formula & symmetry & measured & functional & result \\
\hline
bcc Cr & - & ordered moment 0.59 μB (for Cr) & r2SCAN & maximum local moment m$_{max}$ 2.51 μ_B; magnetic polarization J 0.00 T; absolute DOS spin polarization at E$_{F}$ 0.0 %; energy advantage of parallel spin alignment over the best alternative arrangement -260.3 meV per magnetic atom \\
K2CoS2 & Ibam & - & PBE & magnetization M 0.00 μ_B/atom \\